Simulation summary

compound & space group & system & theory & remark & bulk CBM minus lowest unoccupied surface-state energy [eV] & direction-averaged surface stress (tensile positive) [N/m] \\
\hline
tetragonal K₂FeP₂O₇ & P-42₁m, #113 & (101)-oriented surface, top layer half a layer of O, then K, half a layer of O and PO & r2SCAN+U & - & 0.33 & 0.3 \\
monoclinic Ba₂LaNbO₆ & C2/m, #12 & (001)-oriented surface, top layer half a layer of La, then O & r²SCAN & - & 1.16 & 0.7 \\
cubic Pb₃P₂S₈ & P2₁3, #198 & (110)-oriented surface, top layer half a layer of Pb₂S₄, then S & r2SCAN+rVV10 & - & 0.65 & 0.1 \\
cubic Mg₆MnS₈ & Fm-3m, #225 & (110)-oriented surface, top layer half a layer of S, then half a layer of Mg, half a layer of S and Mg₂MnS₄ & r²SCAN & - & 0.35 & 0.5 \\
MgSnAsP & Cc & (010) surface, ending in SnAsP over Mg & r2SCAN+rVV10 & - & 0.21 & 0.5 \\
orthorhombic Sr₃SbP & Pnma, #62 & (100)-oriented surface, top layer 2 Sr, then Sb & r2SCAN+rVV10 & - & 0.40 & 0.0 \\
CsCl-type CsI & - & (211)-oriented surface, top layer CsI, then CsI & r2SCAN+rVV10 & - & 0.11 & 0.1 \\
triclinic Nd₂Co(SO₄)₂(TeO₃)₂ & P-1, #2 & (001)-oriented surface, top layer half a layer of Co, then O & r2SCAN+U & 4f levels left out & 0.96 & -0.2 \\
triclinic Zr₃(AsO₄)₄(O₂)₂ & P-1, #2 & (1-11)-oriented surface, top layer O (out of 3 O), then 2 O (out of 3 O) and O & r²SCAN & - & 0.52 & 1.3 \\
AgBS2 & I-42d & (110) surface, ending in S over AgB & r²SCAN & - & 0.16 & 1.5 \\
orthorhombic Mg₂TiO₂(BO₃) & Pbam, #55 & (100)-oriented surface, top layer half a layer of Mg, then 2 O, O, 2 O, B, Ti, Ti, B, 2 O, O, 2 O, 4 Mg and 2 O & r2SCAN+U & - & 0.94 & 1.2 \\
BaMgSi & Pnma & (001) surface, ending in Ba over Si & r²SCAN & The ionisation energy lies outside the usual range, so it may be wrong & 0.22 & 0.1 \\